Computed values

With r2SCAN meta-GGA, we obtain for a ScB₄(110) slab [P4/mbm] (B-terminated, with 2 B beneath) a WF of 5.0 eV.